TiFeGa (#107), lattice fixed to that of VFeGa | HSE06 | K0 247 GPa
NaPb4Ta3O12 (Im-3m) | vdW-DF2 | me* 0.28 m₀
Mg4La4BiP3O2 (#38) | GGA-PBEsol | elastic Debye temperature θD 362.5 K
CrMo3 (#225), at 5 GPa | r²SCAN | theoretical band-gap energy 0.00 eV
Hf3PtS8 (#164) | r2SCAN+D3(BJ) | mean atomic volume 21.3 Å³ per atom
GaAl5P5N (#156) | r²SCAN | E_form -0.64 eV/atom
Pt2Cu3Au3 (#10), P2/m ordered phase, 53% dissimilar pairs | GGA-PBEsol | E_form -0.03 eV/atom
Cs2AuIrCl6 (#225) | GGA-PBEsol | mean atomic volume 25.3 Å³ per atom
C6H18AlCl3N2 (#62), +2% [100] uniaxial strain, lateral dimensions fixed | rVV10 | theoretical minimum direct band gap 5.685 eV
HgSnSTe (#119) | r2SCAN+rVV10 | mean atomic volume 26.0 Å³ per atom
ZnSn2O5 (#15) | r²SCAN | mean atomic volume 13.9 Å³ per atom
Ti3TaTl2C2 (#156), at 1.5 GPa | r2SCAN+SOC | density of electronic states g(E) within roughly 0.2 eV on either side of the Fermi level 0.335 states/eV per atom
Pb4SSeTe2 (#44) | PET-OMAD-S (machine-learned potential) | mean atomic volume 30.5 Å³ per atom
SNF (#114), at 2 GPa | mBJ | theoretical band-gap energy 4.90 eV
ScTiNi (#189) | HSE06 | density of electronic states g(E) within roughly 0.2 eV on either side of the Fermi level 0.449 states/eV per atom
Ta3Hf2W3 (#71) | GGA-PBEsol | E_form 0.04 eV/atom
Sn5Te7 (#164) | r²SCAN (remark: doubtful: it includes the strain energy of another functional's geometry) | E_form -0.23 eV/atom
Sc3SbIn2F14 (#44), at 5 GPa | HSE06+BSE | EB of the lowest-lying direct exciton 1.024 eV | optical gap (lowest bright exciton) 4.117 eV | n_BSE(589 nm) 1.915
CuAuLi8 (#88), biaxial ε∥ = -0.5%, (001) plane | optPBE-vdW | mean atomic volume 16.0 Å³ per atom
SrCo2Ga5 (#71) | HSE06 | theoretical band-gap energy 0.00 eV
MnFe2PtNi4 (#123) | GGA-PBEsol | a 3.574 Å | c-axis lattice parameter 7.180 Å | calculated density 10.80 g/cm3 | ⟨dNN⟩ 2.504 Å
Nb2SbO7F (Cmmm) | HSE06 | maximum first-shell F–neighbour separation r_max 2.099 Å
Ag2ZnSnSe2Te2 (C2) | HSE12 | theoretical band-gap energy 0.81 eV
KPbGeO3F (P-6m2) | HSE06 | calculated density 4.628 g/cm3 | ⟨dNN⟩ 2.040 Å | a 5.853 Å | c-axis lattice parameter 4.667 Å | mean distance d_avg of the 6 nearest atoms from the K site 2.885 Å